Calculated properties

PET-OMat-S (machine-learned potential) gives Ag2As3CuSr3 (R32) a lowest zone-center optical phonon frequency (negative if imaginary) of 58.21 cm⁻¹.

PBEsol gives InBP2 (R3m) a lowest zone-center optical phonon frequency (negative if imaginary) of 81.69 cm⁻¹.

HSE06 gives B2FeTi (Amm2) a lowest zone-center optical phonon frequency (negative if imaginary) of 90.27 cm⁻¹.

r2SCAN+D4 predicts that LiAlSe2 (lithium aluminum diselenide) (I-42d) has a lowest zone-center optical phonon frequency (negative if imaginary) of 81.31 cm⁻¹, a mean high-frequency relative permittivity of 4.586, a directionally averaged long-wavelength refractive index of 2.142 and an extraordinary minus ordinary refractive index of 0.042.